{"compound": "SiO2 on the polar faces of 4H-SiC (model 4)", "system": "C atom (bonded to 3 Si at 1.88 Å; 0.0 Å from the defect's centre; 0.4 Å into the amorphous SiO2 from the interface at the Si face (0001) of 4H-SiC) at a C dangling bond (backed by three Si, a C adatom on the hollow site) (charge -1; 0.4 Å into the amorphous SiO2 from the interface at the Si face (0001) of 4H-SiC) in a stack", "method": "HSE06 hybrid DFT", "remark": "one small model of the interface", "C IAO charge (ground state) [e]": -1.02}